Simulation summary

the MgSn2S3(102) surface in Pnma, no. 62 was studied in r²SCAN (remark: may be polar), where its surface energy σ equals 0.23 J/m².